the lead lutetium fluoride PbLu2F8 (C2/m, #12) was studied in r2SCAN with spin-orbit coupling, where its valence-band-edge spin splitting calculated with r²SCAN equals 0.000 meV, its r2SCAN Rashba coefficient α_R at the valence band maximum equals 0.00 eV Å, its spin splitting at the bottom of the conduction band with the r2SCAN meta-GGA equals 0.000 meV, its CBM Rashba splitting parameter calculated with r²SCAN equals 0.00 eV Å and its valence-band-edge valley splitting calculated with r²SCAN equals 0.000 meV.
Within DFT (r2SCAN), the potassium hafnium sulfide K2HfS3 (C2/c, #15) is found to have a density of 3.89 g/cc, an E_hull (compound itself excluded from the hull) of 8 meV atom⁻¹ and a cohesive energy E_c of 4.54 eV atom⁻¹.
CsCr2S2F (P4/mmm, #123) was studied in r2SCAN+rVV10, where its maximum local magnetic moment equals 3.09 μ_B, its saturation magnetisation μ_0M_s equals 0.00 T, its abs(P(E_F)) equals 0.0 % and its energy of the lowest non-ferromagnetic order relative to the ferromagnetic state equals -82 meV per magnetic atom.
Within DFT (r2SCAN), Sc2ThS4 (P2/m) is found to have a K_0 of 80 GPa.